DFT-PBEsol predicts that ordered Sn$_{0.25}$Si$_{0.25}$Ge$_{0.5}$ [No. 8] has a Sn–neighbour distance averaged over the 4 closest atoms of 2.608 angstrom. DFT-PBEsol predicts that ordered Ge$_{0.5}$Sn$_{0.5}$SiHfN$_{4}$ [No. 6] has a Sn–neighbour distance averaged over the 4 closest atoms of 2.004 angstrom and a Hf–neighbour distance averaged over the 4 closest atoms of 2.044 angstrom. DFT-r2SCAN gives ordered Sn$_{0.125}$Si$_{0.875}$ [No. 12] a Sn–neighbour distance averaged over the 4 closest atoms of 2.537 angstrom. DFT-PBEsol gives ordered ZnSn$_{0.25}$Ge$_{0.25}$Si$_{0.5}$N$_{2}$ [No. 1] a Sn–neighbour distance averaged over the 4 closest atoms of 2.032 angstrom.